2H-MoS2 (P63/mmc), (O_S–Ti_Mo) defect complex, 2H phase, at the experimental lattice parameters, q = -2 by r²SCAN (remark: such values missed their lab check, which had only other elements) => initial-state S 2p core-level binding energy shift relative to the pristine crystal for an atom 2.4 Å from the defect center -1.40 eV, ΔE_B(Mo 3d) relative to the perfect crystal (initial state, mean of 2 atoms 2.4 Å from the defect centre) -0.73 eV, ΔE_B(S 2p) relative to the perfect crystal (initial state, mean of 2 atoms 2.6 Å from the defect centre) -1.38 eV, ΔE_B(S 2p) relative to the perfect crystal (initial state, mean of 2 atoms 3.2 Å from the defect centre) -1.35 eV, ΔE_B(Mo 3d) relative to the perfect crystal (initial state, mean of 2 atoms 3.4 Å from the defect centre) -0.95 eV, ΔE_B(S 2p) relative to the perfect crystal (initial state, mean of 2 atoms 3.4 Å from the defect centre) -0.82 eV
vapor-phase ligand metathesis of Al(CH3)2Cl with SnCl4 giving Al(CH3)Cl2 and Sn(CH3)Cl3 by transition-state theory with Eckart tunneling on CCSD(T)//ωB97X-D3(BJ) (remark: not checked against measurements; overstated, as the saddle lies below the reactants; its basis overbinds saddles with such heavy atoms, so the barrier is probably too low) => log10 of the high-pressure-limit rate constant (cm³ molecule⁻¹ s⁻¹) at 100 °C -16.2, log10 of the high-pressure-limit rate constant (cm³ molecule⁻¹ s⁻¹) at 200 °C -16.0, log10 of the high-pressure-limit rate constant (cm³ molecule⁻¹ s⁻¹) at 300 °C -15.8, log10 of the high-pressure-limit rate constant (cm³ molecule⁻¹ s⁻¹) at 400 °C -15.7
HfZrO4 (Pc), W on Hf's site next to Y on Hf's site, polar orthorhombic phase, Hf and Zr in alternate (001) planes, charge 0, spin 1/2, about C1 symmetry, nucleus: W with 7 O at 1.89 to 2.25 Å, part of the defect and with the most spin by PBEsol on HSE06 geometries => atomic spin population (Voronoi partitioning) 0.667 electrons
the gas-phase oxygen transfer MoCp(CO)(NO) + N2O → MoOCp(CO)(NO) + N2 by transition-state theory with Eckart tunneling on ωB97M-V//ωB97X-D3(BJ) (ωB97X-V for some structures) (remark: this method missed its lab check on rates; overstated, as the saddle lies below the reactants; a far lower saddle may exist) => log10 of the high-pressure-limit rate constant (cm³ molecule⁻¹ s⁻¹) at 100 °C -14.3, log10 of the high-pressure-limit rate constant (cm³ molecule⁻¹ s⁻¹) at 200 °C -14.3, log10 of the high-pressure-limit rate constant (cm³ molecule⁻¹ s⁻¹) at 300 °C -14.2, log10 of the high-pressure-limit rate constant (cm³ molecule⁻¹ s⁻¹) at 400 °C -14.1
amorphous In-Zn-O with In:Zn = 1:1, O atom (bonded to 2 In and 2 Zn at 1.97 to 2.24 Å), quenched sample no. 7, free of defects by r²SCAN (remark: such values missed their lab check; a learned potential made the glass) => electric quadrupole coupling constant C_Q of the O-17 nucleus -2.13 MHz, η (EFG) 0.70
gaseous SeH(NHtBu), name: (tert-butylamido)hydridoselenium by CCSD(T)//ωB97X-D3(BJ) (remark: not checked against measurements; the ion is at best metastable) => adiabatic ionization energy (AIE) 7.78 eV
Sb_5 cluster on the clean RuAl(110) surface, most stable isomer not lying flat on the surface by PBEsol => minimum Sb–Sb distance within the cluster 2.97 Å, shortest bond length to surface Ru 2.58 Å, Σq_Bader over the cluster atoms 0.29 e, Hirshfeld-partitioned net spin moment on the supported cluster 0.0 Bohr magnetons, E_adh (vs. isolated cluster at its as-adsorbed geometry, positive if bound) 13.09 eV
cubic BAs (F-43m), H_i, net magnetization 1 μB (q = 0), 0 μB (q = -1), metastable geometry for q = 0 by HSE06 => trap level E_t − E_v (0/−1) 0.66 eV, trap depth E_c − E_t (0/−1) 1.16 eV
unfunctionalized Cu2O(111), ordered monolayer of the carboxylic acid C7HF5O2 (R-COOH → RCOO* + H*, R = pentafluorophenyl, H* on a surface anion) by r2SCAN+rVV10 on rev-vdW-DF2 geometries (remark: this kind of calculation missed its lab check; a non-stoichiometric surface may be more stable; at one density or more, includes a rearrangement of the surface; at one density or more, protons moved, so the layer isn't quite the equation's product) => coverage Γ with the lowest energy per adsorbed molecule (2.15 or 3.23) 3.23 molecules/nm²
amorphous La2Si2O7, reaction La-O + H2 → La-H + H-O of one molecule with one La-O bond, at one 2.64 Å bond picked as typical, with the attacked La bonded to 8 O, and the leaving O to 1 Si and 3 La at angles of 94°, 98° and 113° to the bond by r2SCAN+rVV10 (remark: this method missed its lab check on reaction energies; a learned potential made the glass; other bonds change too; the search is unsure in glasses with a metal; the attacked bond doesn't fully break) => ΔG of reaction at 25 °C, 1 bar per gas 1.89 eV, ΔG of reaction at 400 °C, 1 bar per gas 2.40 eV, ΔG of reaction at 900 °C, 1 bar per gas 3.06 eV
InGaZnO4 (P2/m), (F_i–F_i) defect complex, cation-ordered structure, total magnetic moment 0 μB for q = 0 and 1 μB for q = -1, metastable configuration at q = 0 by HISS (remark: a lower electronic state was found; it has rearranged away from the named sites; one charge is never the lowest (negative U); one vibration describes it poorly; such values missed their lab check) => Huang–Rhys factor on the q = 0 potential energy surface, starting from the q = -1 structure 97, effective phonon energy ħΩ in charge state 0, along the 0/-1 configuration coordinate 32 meV, effective phonon energy ħΩ in charge state -1, along the 0/-1 configuration coordinate 51 meV
hydroxylated α-cristobalite SiO2(101) (single silanols, 4.9 OH/nm²), reaction O-Si(OEt)3* + OH → O-Si(OEt)2(OCHMe)* + H2O (hydrogen abstraction by a radical; following O-H* + Si(OEt)4 → O-Si(OEt)3* + EtOH; the grafted Si is bonded to one O of the surface), simulation cell of area 1.63 nm² by r2SCAN+rVV10 (remark: not checked against measurements; no saddle was found) => activation barrier from the start of the path 0.00 eV, overall energy barrier including desorption (largest rise from any state to a subsequent one) 0.71 eV
bilayer of BiTeI (I-Bi-Te from the bottom) on BiTeI (Te-Bi-I from the bottom) sliding from AbC AbC to AbC BcA stacking, stacking listed bottom to top, anions in uppercase by optB86b-vdW (remark: not checked against measurements) => lattice constant (fixed at the monolayer value) 4.341 Å
otherwise H-terminated Si(111), band of the bend of SiH bonded to three Si (4 modes per cell) beside the reacting site before the step SiH2Cl2(g) → SiHCl2* + H* (at two neighbouring top atoms (bare Si and bare Si)), simulation cell of 1.2 nm² by rev-vdW-DF2 => intensity-weighted band center in the harmonic approximation 603 1/cm
alpha-Al2O3 (R-3c), Rh_i, charge +1, spin 1, about S6 symmetry, nucleus: Al with 6 O at 1.83 to 2.06 Å, 2.84 Å from the atom with the most spin, mean of 6 alike by HSE06 (remark: the isotropic part lacks core polarization) => ²⁷Al principal hyperfine constant A_ii (smallest in magnitude) -0.25 MHz, aluminum-27 A-tensor principal value ranked second by magnitude -2.19 MHz, principal ²⁷Al hyperfine coupling of largest magnitude -2.32 MHz
hafnon (HfSiO4), Ta_i, best-case growth conditions for incorporation, μ_Ta = -0.46 eV with the elemental standard state as zero by r2SCAN with HSE06 band edges (remark: a lower state may be missing; not checked against measurements) => formation energy E_f of the defect with charge +2 for a Fermi level at the top of the valence band -0.62 eV, formation energy E_f of the defect with charge +1 for a Fermi level at the top of the valence band 4.07 eV, formation energy E_f of the defect with charge 0 for a Fermi level at the top of the valence band 9.23 eV, formation energy E_f of the defect with charge -1 for a Fermi level at the top of the valence band 14.50 eV, formation energy E_f of the defect with charge -2 for a Fermi level at the top of the valence band 20.65 eV, formation energy E_f of the defect with charge -4 for a Fermi level at the top of the valence band 33.13 eV